DFT results

[rev-vdW-DF2] elementary step SiHCl* + * → SiH* + Cl* on Ru(0001) (remark: this method missed its lab check; the barrier may be far too high, as the path may not begin at the reactant's lowest pose): activation energy from the adsorbed reactant = 0.34 eV
[rev-vdW-DF2//r²SCAN+rVV10] SiH₃(NiPr₂) adsorbed on a bare amorphous InGaZnO₄ slab, coverage 0.86 per nm², reacted: split into SiC6H16N (on Ga and O) and H (on Zn), 1 Si-H bond opened (remark: not checked against measurements; one small patch, and a learned potential made the glass; other products may be lower): reactive adsorption energy relative to the gas-phase molecule (negative = exothermic) = -2.62 eV
[CCSD(T)//ωB97X-D3(BJ)] dissociative (e,2e) ionization of gas-phase Ir(CO)₂(NO) to CO⁺ and neutral Ir(CO)(NO) (remark: not checked against measurements; some of this molecule's thresholds have a large triples correction): thermodynamic threshold energy at 0 K = 15.42 eV
[CCSD(T)//ωB97X-D3(BJ)] gaseous B(SiH3), name: (silyl)boron (remark: not checked against measurements; a structure keeps a stray imaginary mode): vertical ionization potential = 8.50 eV, adiabatic ionization energy = 8.28 eV, VEA = 0.72 eV, AEA = 0.89 eV
[ωB97M-V//r²SCAN+rVV10] otherwise H-passivated 4H-SiC(0001), reaction SiCl2(g) + CH3* → CH2(SiHCl2)* (insertion in a surface bond) at a surface Si atom, neighbouring Si capped by H, 0.98 nm² simulation cell (remark: not checked against measurements): energy barrier measured from the adsorbed state = 2.33 eV, transition state energy with respect to the isolated reactants = 1.97 eV, reverse barrier = 3.46 eV, ΔE‡_overall, largest rise from any state to a subsequent one = 2.33 eV
[optB88-vdW//rev-vdW-DF2] cyclo[CH₂CH₂CH₂CH₂CH₂CH] on Ru/Si-terminated CsCl-type RuSi(110) (remark: the same calculation in rev-vdW-DF2 missed its lab check): formation energy with CH₄(g) and H₂(g) as reference states = 3.88 eV
[PBEsol] B at the grain boundary of a Σ7 (321)[1̄11] symmetric tilt bicrystal of fcc Rh, solute concentration per unit boundary area: 1.23 nm⁻² (remark: the same calculation in r2SCAN missed its lab check): energy change on moving the solute from its most stable bulk Rh site to the most stable segregation site (negative if bound) = -1.30 eV
[ωB97M(2)//PBE0-D3(BJ)] gas-phase reaction InH3 → InH + H2 (remark: not checked against measurements): ΔrH(298 K) = 13.1 kJ/mol
[transition-state theory on CCSD(T)//PBE0-D3(BJ)] gas-phase reaction WCl5 + SiH4 → WHCl4 + SiH3Cl (remark: not checked against measurements; spin-orbit coupling is treated only roughly): base-10 logarithm of the per-molecule reaction rate in s⁻¹ at 200 °C and p(co-reactant) = 100 Pa = -4.2, base-10 logarithm of the per-molecule reaction rate in s⁻¹ at 300 °C and p(co-reactant) = 100 Pa = -3.0, base-10 logarithm of the per-molecule reaction rate in s⁻¹ at 400 °C and p(co-reactant) = 100 Pa = -2.1
[HSE06] m-hafnium oxide, Al(Hf)-V(O) associate, charge 0, spin 1/2, on the O site with 3 Hf at a mean 2.08 Å, about C1 symmetry, nucleus: O with 3 Hf at 2.06 to 2.10 Å, 2.1 Å from the atom with the most spin: Fermi contact hyperfine coupling a_iso of ¹⁷O = -7.14 MHz, anisotropic part b of the ¹⁷O hyperfine interaction (A∥ = a_iso + 2b) = -3.32 MHz, ¹⁷O quadrupolar coupling constant CQ = -1.28 MHz, EFG asymmetry parameter η = 0.80, net spin within the atom's Voronoi cell = 0.054 electrons, s-projected spin magnetization within the atom's PAW sphere = 0.001 electrons
[a mean-field microkinetic model on r²SCAN+rVV10//rev-vdW-DF2 (worse than guessing on published processes)] three-pulse thermal ALD process for RhAl with Rh(CH₂CHCH₂)₃ first, AlCl₃ second and H₂ third on Al- and Rh-co-terminated RhAl(110), doses: 10 Pa for 2 s then 100 Pa for 10 s then 100 Pa for 10 s, with 5 s purges (remark: this model missed its lab check; the model has no sink for the precursor's carbon, so any that stays limits growth; no sign that the precursor is stable): ALD process window, max. temperature (50–400 °C scanned) = 400 °C
[PBEsol] TiO₂/SiO₂ superlattice (rutile phase, (100) stacking), repeated bilayer of 1 and 3 cation planes, free of stress, P2/m structure, ideal rutile basis, constant-strain monodomain values at 0 K (remark: the same calculation in r2SCAN+rVV10 missed its lab check; undoped rutile TiO2 comes out much too soft): minimum eigenvalue of the total (electronic + ionic) dielectric tensor = 16.0, intermediate principal static dielectric constant = 18.4, largest principal static dielectric constant = 160
[r²SCAN+rVV10//rev-vdW-DF2] elementary step Ru(C₂H₅)F₄(ads) + H(ads) → RuF₄(ads) + C₂H₆(ads) on the Al-terminated (100) surface of RuAl (remark: the same calculation in rev-vdW-DF2 missed its lab check; the saddle is only one stage's, and another may be higher; a much lower path may exist; DFT didn't follow the whole path): activation barrier with respect to the separately adsorbed reactants = 1.18 eV
[optB88-vdW//r²SCAN+rVV10] amorphous SiO₂ surface with an OH density of 4.1 nm⁻², reaction O-[C5H15N2Si]* + MoO2Cl2 → O-MoOCl2(O[C5H15N2Si])* at a full inhibitor layer of tris(dimethylamino)(methyl)silane (bound by SiMe(NMe2)3 + H* → SiC5H15N2* + C2H7N; 1.4 per nm²), surface cell area 1.45 nm² (remark: not checked against measurements; a higher saddle may lie on the way; an unconfirmed saddle; one patch of a glass that a learned potential made; other bonds change too; the slab has a lower form): TS energy relative to separated reactants = -0.11 eV, reaction barrier from the adsorbed state = 0.61 eV
[HSE06 on r²SCAN+rVV10 geometries] free-standing (001)-oriented anatase TiO₂ film (I41/amd, 6 cation layers thick), clean surface (remark: not checked against measurements; these methods wrongly put other TiO2 phases below rutile): formation energy from the bulk rutile polymorph (P42/mnm) = 233.2 meV per cation, bulk transformation energy from rutile (P42/mnm) to the polymorph from which the slab was cut = -91.7 meV per cation
[ωB97X-D3(BJ)] gaseous ZrCl3(OAc), name: (acetato)trichlorozirconium: Hirshfeld charge q(Zr) = 0.68 e, least positive chlorine partial atomic charge (Hirshfeld) = -0.20 e, maximum Cl partial atomic charge (Hirshfeld) = -0.17 e, Hirshfeld charge on the acetato ligand = -0.13 e
[PBEsol on HSE06 geometries] diamond cubic silicon (Fd3̄m, #227), Ni(Si) defect, charge -1, spin 1/2, about Cs symmetry, nucleus: Si with 1 Ni at 2.24 Å and 3 Si at 2.30 to 2.38 Å, 2.24 Å from the atom with the most spin (remark: not the lowest state that a search found; the ground state is unsure; the isotropic part lacks core polarization): A_iso(²⁹Si) = 7.49 MHz, b(²⁹Si) (A∥ = a + 2b) = 0.61 MHz
[PBEsol on r²SCAN+rVV10 geometries] W/o-Hf₀.₅Zr₀.₅O₂/W stack in short circuit ((001)-oriented Pca2_1 film, (110)-oriented metal), 8 cation planes thick, ordered alloy, bcc W strained to fit the film, abrupt single-domain model, polarization counted from cubic fluorite, with 1/2 O added for each outermost cation at its top interface, at the top electrode (remark: the same calculation in r2SCAN+rVV10 missed its lab check; includes any change in the interface's bonding): change in electron barrier height on polarisation reversal (pointing away from the electrode minus towards it) = 0.25 eV
[r²SCAN] Al (Fm-3m), cleavage on the (310) plane, cut between atomic planes 0.63 Å apart: broken-bond density = 55.7 per nm², longitudinal elastic constant normal to the plane = 148 GPa
[rev-vdW-DF2] the reaction BHCl2* → BHCl* + Cl* on Ni(111) (remark: this method missed its lab check): activation energy from the adsorbed reactant = 0.12 eV, apparent activation energy relative to the gas-phase reactant = -1.40 eV
[RPBE//r²SCAN+rVV10] TiN(100) (clean surface), reaction SiMe3(OMe) → SiMe3* + OMe* (SiMe3(OMe) = methoxytrimethylsilane), surface cell area 1.16 nm² (remark: not checked against measurements; the path is probably at a poor site): energy change of reaction from isolated reactants to adsorbed products = 1.23 eV
[HSE06] beta-gallium oxide (C2/m, #12), Bi(Ga) defect, lowest-energy structure taken separately for each charge (remark: not checked against measurements): (2+/+) CTL above the VBM = 2.01 eV, linear pressure coefficient of ε(+2/+1) − E_VBM = 19 meV/GPa, pressure coefficient of EC − ε(+2/+1) = 27 meV/GPa
[r²SCAN molecular dynamics] AlN (P63mc), recoiling Al atom, wurtzite structure, bonded to 4 N, 192-atom cell at 0 K, kicked about 3° off the line of one of its bonds, towards that neighbour, 3° from pointing at a bonded neighbour, 108° from the c axis, on a line that passes 0.1 Å from the N atom 1.9 Å ahead, one trajectory after a recoil of 20.6 eV: kinetic energy of the primary knock-on atom at 35.88 fs = 1.92 eV, kinetic energy of the primary knock-on atom at 54.55 fs = 0.96 eV, kinetic energy of the primary knock-on atom at 82.61 fs = 0.02 eV, kinetic energy of the primary knock-on atom at 122.49 fs = 0.25 eV, kinetic energy of the primary knock-on atom at 182.14 fs = 0.08 eV
[RPBE//rev-vdW-DF2] the reaction AlCpI2* → AlCpI* + I* on Al-terminated γ-TiAl(110) (remark: the barrier may be too low, as DFT didn't follow the whole path): activation energy from the adsorbed reactant = 0.38 eV, apparent activation energy relative to the gas-phase reactant = -0.19 eV